Computed values

## bare RuAl(110), surface Ru atom (bonded to 6 Al and 4 Ru, and to O of the adsorbate; level with the adsorbate-free surface's top heavy atom) beside intact adsorbed HCOOH, coverage 1.00 per nm²
r²SCAN ΔSCF on r²SCAN+rVV10 geometries results
remark: its lab check passed, but had no case like this; at best metastable, as a reacted form is lower
Ru 3d5/2 core-level shift with respect to the substrate line: -0.01 eV
Ru 3d5/2 initial-state shift vs. the substrate line: 0.12 eV
Ru 3d5/2 final-state shift vs. the substrate line: -0.13 eV